Calculated properties

* amorphous SiO<sub>2</sub> terminated with 2.1 OSiMe3 and 2.1 OH per nm², C atom (in C6H10; bonded to 2 C, and to Si of the surface) of reacted 3-hexyne (turned into C7H13 (with CH3 from the slab, on Si)), adsorption density 0.69 nm⁻²: r2SCAN ΔSCF on r2SCAN+rVV10 geometries (remark: its lab check passed, but had no case like this; one small patch, and a learned potential made the glass; the surface is metastable, as it has a lower form; other products may be lower) core-level C 1s binding energy (from the vacuum level of the adsorbate-free surface, calibrated to one measured line) 288.28 eV
* amorphous HfO<sub>2</sub> with 6.7 F atoms/nm², C atom (bonded to 3 H and C) of intact adsorbed EtSH, adsorption density 0.84 nm⁻²: HSE06 ΔSCF on r2SCAN+rVV10 geometries (remark: its lab check passed, but had no case like this; one small patch, and a learned potential made the glass; the surface is metastable, as it has a lower form) core-level C 1s binding energy (from the vacuum level of the adsorbate-free surface, calibrated to one measured line) 290.64 eV
* hydroxylated α-Al2O3(0001), with 15.3 bridging OH per nm², C atom (bonded to H and 2 C; one of 7 alike) of intact adsorbed MgCp2, coverage 0.73 per nm²: PBEsol ΔSCF on r2SCAN+rVV10 geometries (remark: its lab check passed, but had no case like this; partly dissociated, with a bond stretched by over 18%) core-level C 1s binding energy (from the vacuum level of the adsorbate-free surface, calibrated to one measured line) 287.08 eV